Formula, Symmetry, Case, Method, Remark, Result
CoPd5, Cmmm, "(131) surface, ending in CoPd5 over CoPd5", r2SCAN meta-GGA, -, E_surf 1.6 J m-2
double perovskite LiBa2OsO6(111) surface, -, "outermost layer Li, subsurface BaO3", r2SCAN meta-GGA, -, vacuum work function 2.9 eV
LuTiSi(100) surface, P4/nmm, "outermost layer LuTiSi, subsurface LuTiSi", r2SCAN meta-GGA, -, magnetization integrated within the sphere around each topmost Ti atom 0.82 Bohr magnetons
C (carbon), Fd-3m, N_C-N_C pair, r2SCAN meta-GGA, -, (0/+) charge transition level above the VBM 0.86 eV
K2HfH6, P-62m, "Sr_K defect, chemical potential limit: equilibrium with host decomposition phases", r2SCAN with HSE06 band edges, further charges may be stable, defect formation enthalpy with the Fermi energy at midgap -0.59 eV
CaCuO2, P4/mmm, "(100) surface, ending in CaO over CuO", r2SCAN meta-GGA, -, vacuum work function 3.2 eV
Ca2GeO4 (dicalcium germanate), Pnma, "Ge_Ca defect, 4a site at (0, 0, 0)", r2SCAN with HSE06 band edges, further charges may be stable, free-to-bound emission linewidth at room temperature (hole capture in charge state 0) 0.71 eV
Sr5AgGa2(001) surface, I4/mcm, "outermost layer half a layer of Ag, subsurface 2 Sr", r2SCAN meta-GGA, -, E_surf 0.4 J m-2
HgBeSe2, I-42d, "(101) surface, ending in half a plane of Se over Hg", r2SCAN meta-GGA, -, avg. surface energy γ_s 0.50 J m-2; occupied surface-state energy relative to the VBM 0.49 eV; mean tensile surface stress τ (in-plane average) -0.1 N/m
YGaF6(100) surface, Fm-3m, "outermost layer F, subsurface YGaF4, from the bulk band edges", r2SCAN meta-GGA, -, E_vac − E_VBM 10.7 eV
L12 NbZn3(100) surface, Pm-3m, "outermost layer NbZn, subsurface 2 Zn", r2SCAN meta-GGA, -, vacuum work function 4.2 eV
2H-tungsten disulphide, -, "Tm_W defect, in the growth environment that most promotes this defect", r2SCAN+rVV10 with HSE06 band edges, further charges may be stable, E_form at the VBM (q = +1) 4.28 eV; E_form at the VBM (q = 0) 3.61 eV; E_form at the VBM (q = -1) 3.73 eV
KPuBr4, C2/m, -, r2SCAN+rVV10, -, magnitude of m_s(Pu) with SOC 4.62 Bohr magnetons; total m_s (with SOC) 4.86 μB per formula unit
Sr2RhSbO6(010) surface, P21/c, "outermost layer 2 O, subsurface Sr", r2SCAN meta-GGA, -, displacement of surface oxygen atoms away from the middle of the slab -0.11 Å
MgCo6P4(20-21) surface, P-6m2, "outermost layer CoP, subsurface Co", r2SCAN meta-GGA, -, vacuum work function 4.6 eV
Mg3BN3 (magnesium boronitride), P63/mmc, "Li_Mg defect, 4f position, fractional coordinates 1/3, 2/3, 0.12", r2SCAN with HSE06 band edges, further charges may be stable, "PL FWHM (300 K, electron capture, initial charge 0) 0.50 eV"
Zn2SeS, P3m1, "Al on Zn's site, site 1b at 1/3 2/3 0.48", r2SCAN with HSE06 band edges, -, (0/+) charge transition level above the VBM 2.63 eV; (0/+) charge transition level below the CBM 0.03 eV
TiSn7O16, Immm, "Nd on Sn's site, site 4i at 0 0 0.25", r2SCAN with HSE06 band edges, further charges may be stable, non-4f unpaired-electron count for net charge 0 1; non-4f unpaired-electron count for net charge -1 0.00
CH3O3PPb(10-10) surface, R-3, "outermost layer H (out of H2O), subsurface H, HC (out of H3CPO), H, H, CO, O (out of HO), H2P (out of H2CP), Pb, O, HO (out of H2O) and CO", r2SCAN+rVV10, -, tensile surface stress τ averaged over in-plane directions 0.1 N/m
C7H9Cl4Hg2NO(-111) surface, P-1, "outermost layer H, subsurface H and H, from the bulk band edges", HSE06 hybrid DFT, -, EA 3.3 eV
chalcopyrite-type BeSiP2, -, "Si_P defect, in the growth environment that most promotes this defect", r2SCAN with HSE06 band edges, -, defect formation enthalpy with the Fermi energy at midgap 1.41 eV
BeTe, F-43m, F on Te's site, r2SCAN with HSE06 band edges, -, zero-phonon line (ZPL) for hole capture at q = 0 1.80 eV; reorganisation energy λ for hole capture by a centre of charge 0 0.40 eV; average phonon energy ⟨ħω⟩ for hole trapping at a defect of charge 0 41 meV; lower limit on the Huang–Rhys factor for hole capture by a center of charge 0 9.8; classical hole capture barrier (q = 0) 1.22 eV; photoluminescence peak energy for radiative recombination of a valence-band hole with the defect in charge state 0 1.40 eV
InGa3N4, P3m1, interstitial Ga, r2SCAN with HSE06 band edges, further charges may be stable, zero-phonon line (ZPL) for hole capture at q = +1 1.41 eV; reorganisation energy λ for hole capture by a centre of charge +1 0.96 eV
CrF5, Pbcm, "(110) surface, ending in F over 2 F", r2SCAN+U+rVV10, -, magnetization integrated within the sphere around each topmost Cr atom 0.83 Bohr magnetons